Computed values

amorphous Al2O3 on amorphous InGaZnO4, Zn atom (bonded to 4 O at 1.95 to 2.17 Å and 1 F at 2.11 Å; bonded to the added F; 4.0 Å into the amorphous InGaZnO4 from the interface) at Sn on Ga's site with added F (charge 0; 2.8 Å into the amorphous InGaZnO4 from the interface) in a stack by hybrid DFT (HSE06) (remark: one small model of the interface; includes a wider rearrangement of the stack) => q_Zn (IAO, ground state) 1.55 e